Calculated properties

Compound & Case & Functional & Remark & Result \\
\hline
thermal atomic layer deposition of Co on Co(0001) from CoCl$_{2}$ and (CH$_{3}$)$_{3}$CNH$_{2}$, with CoCl$_{2}$ dosed first & doses: 10 Pa for 2 s then 100 Pa for 10 s, with 5 s purges & a mean-field microkinetic model on optB88-vdW//rev-vdW-DF2 (worse than guessing on published processes) & this model missed its lab check; growth may be false or begin too cold, as the functionals may put it too far downhill; no growth of Co & net Co growth per cycle (300 °C) 0.057 atoms/nm² \\
thermal ALD of CoSi2 on Co/Si-terminated CoSi2(110) from CoH(PF3)4, then SiHCl3, then H2 & doses: 10 Pa for 2 s then 100 Pa for 10 s then 100 Pa for 10 s, with 5 s purges & a mean-field microkinetic model on RPBE//rev-vdW-DF2 (worse than guessing on published processes) & this model missed its lab check; growth from the precursor alone may be false; some by-products' volatility is assumed; no growth of CoSi2; that may be false, as this functional puts deposition too far uphill; not yet steady & net Co growth per cycle (200 °C) -0.0081 atoms/nm²; net Si growth per cycle (200 °C) -0.017 atoms/nm²; net Co growth per cycle (300 °C) -0.0051 atoms/nm²; net Si growth per cycle (300 °C) -0.011 atoms/nm² \\